Cu3In2 (space group P-3m1), neutral Cu vacancy (11-fold site), 45-atom cell, Cu-rich; vdW-DF2 (remark: doubtful: it includes the strain energy of another functional's geometry); E_form -0.7 eV
K3PdH5 (space group P4/mbm, #127), neutral H-site vacancy (1-fold site), 36-atom simulation cell, with respect to the elemental phases; DFT-PBEsol; E_form 1.3 eV
CaRuFeSi2 (space group I-4m2, #119), neutral Si-site vacancy, 25-atom simulation cell, with respect to the elemental phases; hybrid DFT (HSE06) (remark: doubtful: it includes the strain energy of another functional's geometry); E_form -1.5 eV
YPd2Zn4 (space group P42/mnm), neutral Pd vacancy, 28-atom cell, from the pure elements; DFT-PBEsol; E_form 1.7 eV